Calculations on MnCoS (space group F-43m) with GGA-PBEsol yield an electronic density of states near the Fermi level (within about 0.2 eV) of 0.620 states/eV per atom, a ⟨v_F⟩ of 2.479 10⁵ m/s, a spin polarisation near the Fermi level of 99.53 % and a highest spin moment of any atom of 3.130 Bohr magnetons.

With GGA-PBE, we obtain for a 2D slab of Ge2CrWTe6 an electronic density of states near the Fermi level (within about 0.2 eV) of 0.465 states/eV per atom, a spin polarisation near the Fermi level of 51.85 % and a highest spin moment of any atom of 2.792 Bohr magnetons.

Calculations on RuNiAl2 (space group P4/mmm) with GGA-PBE yield an electronic density of states near the Fermi level (within about 0.2 eV) of 0.350 states/eV per atom and a ⟨v_F⟩ of 5.316 10⁵ m/s.

With GGA-PBE, we obtain for Pt3Ge2 (space group Cmcm) (+2.4% uniaxial strain along [010], other dimensions held) an electronic density of states near the Fermi level (within about 0.2 eV) of 0.400 states/eV per atom.

Calculations on FeCr2Se4 (space group C2/m) (+1.5% biaxial strain in the (010) plane) with DFT-LDA yield an electronic density of states near the Fermi level (within about 0.2 eV) of 0.928 states/eV per atom, a strain-induced change in total energy of 4.857 meV per atom and an average in-plane normal stress (+ tensile, − compressive) of 3.061 GPa.

Calculations on RuO2 (space group P42/mnm) with WC yield an electronic density of states near the Fermi level (within about 0.2 eV) of 0.565 states/eV per atom.

Calculations on VCrH (space group Cm) (+1.5% biaxial strain in the (001) plane) with GGA-PBE yield an electronic density of states near the Fermi level (within about 0.2 eV) of 0.615 states/eV per atom, a ⟨v_F⟩ of 2.913 10⁵ m/s, a strain-induced change in total energy of 3.501 meV per atom and an average in-plane normal stress (+ tensile, − compressive) of 4.364 GPa.

Calculations on iridium ditelluride (space group P-3m1) (+0.75% equibiaxial strain in (11-20)) with r2SCAN+D3(BJ) yield an electronic density of states near the Fermi level (within about 0.2 eV) of 0.551 states/eV per atom, a ⟨v_F⟩ of 5.835 10⁵ m/s, a strain-induced change in total energy of 0.610 meV per atom and an average in-plane normal stress (+ tensile, − compressive) of 0.589 GPa.